DFT results

Formula & Space group & System & Theory & Remark & Result \\
\hline
an O vacancy with added 2 H near the interface of amorphous Al2O3 on monolayer WSe2 & - & 1.7 Å into the amorphous Al2O3 from interface 1 & HSE06+D3(BJ) & one site in one model; not checked against measurements & total energy gain from adding 2 free H atoms, charge state 0 throughout 5.01 eV; binding energy (positive if bound) relative to 2 free H atoms (Fermi level at mid-gap of monolayer WSe2) 5.01 eV; binding energy (positive if bound) relative to 2 free H atoms (Fermi level at the CBM of monolayer WSe2) 5.01 eV \\
otherwise H-covered 3C-SiC(001)-2×1 & - & reaction C2H5* → H* + C2H4(g) (β-hydride elimination; the group's β H atom goes to the Si atom that bore the alkyl) at the two atoms of one dimer (Si-C2H5 and Si-H), 1.52 nm² cell & transition-state theory on RPBE//r2SCAN+rVV10 & not checked against measurements; a lower path may exist; other bonds change too & base-10 logarithm of the barrier-crossing rate constant in s⁻¹ at 1100 °C 0.1; base-10 logarithm of the barrier-crossing rate constant in s⁻¹ at 1350 °C 2.1; base-10 logarithm of the barrier-crossing rate constant in s⁻¹ at 1600 °C 3.6 \\
a-InGaZnO (In:Ga:Zn = 2:1:1) & - & O atom (neighbours In at 2.08 Å (which has 5 O), In at 2.10 Å (4 O), In at 2.27 Å (4 O), In at 2.30 Å (5 O); 2.69 Å from the defect) at an O vacancy (charge 0; the missing O was bonded to 3 In and 1 Zn; nearest metals Zn at 1.5 Å, In at 2.1 Å, In at 2.1 Å, In at 2.6 Å and In at 3.5 Å) & LAK on r2SCAN geometries & such values missed their lab check; a learned potential made the glass; it may ionize in a larger cell; the sign means little, as η is near 1 & ¹⁷O quadrupolar coupling constant C_Q -2.05 MHz; EFG asymmetry parameter η 0.90 \\
reaction of gaseous Co(CO)₄ with 6 SiH₂I₂(g) to give solid CoSi₂, 4 SiHI₃(g), 4 CO(g) and 4 H₂(g) & - & - & ωB97M-V with measured sublimation enthalpies and rev-vdW-DF2's formation energy of the solid & this method missed its lab check & ΔHr at 298 K -1.63 eV \\
bixbyite yttrium oxide & - & Ca_{Y}, charge 0, spin 1/2, on the Y site with 6 O at a mean 2.28 Å, about C1 symmetry, nucleus: O with 4 Y at 2.27 to 2.35 Å, 2.82 Å from the atom with the most spin & PBEsol on HSE06 geometries & a lower, rearranged state exists & ¹⁷O A_iso -5.25 MHz; anisotropic ¹⁷O hyperfine coupling constant b (A∥ = a + 2b) -15.5 MHz; electric quadrupole interaction constant eQV_zz/h of O-17 -1.86 MHz; spin-up minus spin-down electron count in the atom's Voronoi cell 0.103 electrons \\
dissociation of adsorbed CH₃OH into adsorbed CH₃O and H on F-precovered Ru(0001) (11.8 F atoms per nm²) & - & in-plane cell area 1.02 nm² & optB88-vdW//rev-vdW-DF2 & the same calculation in rev-vdW-DF2 missed its lab check on clean surfaces' barriers; the barrier may be too high, as the path starts above the reactants' lowest state & activation energy (Ea) relative to the adsorbed reactant state 2.09 eV; reverse activation energy relative to the separately adsorbed products 1.12 eV; ETS − E(gas-phase reactant) 0.61 eV; ΔETS relative to the clean surface (gas-phase reference for both) 0.61 eV \\
first intermediate in the aqueous cleavage of the Si-H bond of SiH(CH3)2-H (a cluster model of hydrogen-rich SiC or SiCO) by F⁻ & - & 3 further explicit waters, etchant at 1 mol/L, associative path; at this point: adduct & ωB97M-V/SMD//B3LYP-D4 & a structure keeps a stray imaginary mode & Si–H(leaving group) Wiberg bond index 0.77; central Si atomic charge (IAO) 1.07 e; intrinsic atomic orbital (IAO) charge of the departing hydrogen -0.29 e; Si-F WBO (newly formed bond) 0.18 \\
amorphous Ga-Zn-O with Ga:Zn = 5:1 & - & O atom (bonded to 3 Ga and 1 Zn at 1.88 to 2.35 Å), quenched, defect-free, sample ID 7 & r2SCAN with semicore states & such values missed their lab check; a learned potential made the glass & ¹⁷O quadrupolar coupling constant C_Q 4.23 MHz \\
bare Al(111) & - & band of the skeletal bend at C bonded to three C and Ru (the lower in wavenumber of 2 such; 2 modes per cell) at the reacting site after the step Ru(dmbd)(CO)3 → Ru(dmbd)(CO)2* + CO* (dmbd = 2,3-dimethylbutadiene), 1.1 nm² cell & rev-vdW-DF2 & not checked against measurements; the product may have lower forms & infrared intensity per cell for polarization perpendicular to the surface 1.8 km/mol \\
rutile germanium dioxide & P4₂/mnm, no. 136 & Ir_{Ge} & DD-RSH-CAM & - & zero-phonon line (ZPL) for electron capture at q = +1 3.06 eV; structural relaxation energy after a defect of charge +1 captures an electron 0.81 eV; average vibrational quantum for electron capture by a centre of charge +1 93 meV; HR factor S, lower limit (e⁻ capture, charge state +1) 8.7; classical electron capture barrier for charge state +1 1.55 eV; PL band maximum ħω_max for radiative capture of a CBM electron in charge state +1 2.25 eV \\
amorphous Ga-Zn-O with Ga:Zn = 1:2 & - & Zn atom (bonded to 4 O; 3.96 Å from the defect) at interstitial H (charge +1; as a hydroxyl; nearest metals Zn at 2.2 Å, Ga at 2.5 Å, Zn at 2.5 Å, Zn at 2.9 Å and Ga at 3.0 Å) & LAK on r2SCAN geometries & such values missed their lab check; a learned potential made the glass; the sign means little, as η is near 1 & ⁶⁷Zn quadrupolar coupling constant C_Q 11.4 MHz \\
reaction Pt(CH2CHCH2)2* → Pt(CH2CHCH2)* + CH2CHCH2* on Si-terminated PtSi(011) (axes b < a < c) precovered with 17.7 Pt per nm² & - & in-plane cell area 1.58 nm² & harmonic transition-state theory on RPBE//rev-vdW-DF2 & the surface itself rearranges; may be too fast, as any rise to the separated fragments isn't counted & log10 k_fwd (s⁻¹) at 200 °C 11.7; log10 k_fwd (s⁻¹) at 300 °C 11.8; log10 k_fwd (s⁻¹) at 400 °C 12.0; log10 of the reactive sticking coefficient at 300 °C 0.0 \\